GaAs/GaAs0.625P0.125Sb0.25 heterostructure, strained to GaAs (001)
functional: HSE06+SOC
electron barrier from the first layer into the second: 0.0919 eV
hole barrier from the first layer into the second: -0.329 eV
calculated first layer's gap: 1.30 eV
calculated second layer's gap: 1.07 eV

Pm-3m BaMoO3(111) on P-3m1 Ba5Nb4O15(0001)
functional: r2SCAN+rVV10 with HSE06 band edges
remark: this method failed a lab check: a barrier's change between two metals on one substrate
electron barrier: 0.262 eV
hole barrier: 3.84 eV

In0.5Al0.0625Ga0.4375As0.625P0.375/ZnSe heterostructure, strained to Ge (110)
functional: HSE06+SOC
hole barrier from the first layer into the second: 0.924 eV
calculated first layer's gap: 1.27 eV
calculated second layer's gap: 2.32 eV

BaMg2As2(10-11) grown on SiC(100) (F-43m), fit 2
functional: r2SCAN+rVV10
shortest distance across: 2.10 Å
interface dipole: -2.93 eV

Fm-3m Pd(100) on P63mc InN(11-20), fit 4
functional: r2SCAN+rVV10
shortest distance across: 2.05 Å
interface dipole: 0.388 eV

monolayer MoSe2 stacked on monolayer ZrSeS
functional: r2SCAN+rVV10 with HSE06 band edges
electron barrier from the lower sheet into the upper: 1.02 eV

Au(100) grown on TaVO5(100)
functional: r2SCAN+rVV10
remark: this method failed a lab check: work of separation
work of separation: 0.264 J/m²

Nb3B2(100) grown on YGe(010)
functional: r2SCAN+rVV10
work of separation: 2.98 J/m²
shortest distance across: 2.16 Å
contact potential: -0.488 eV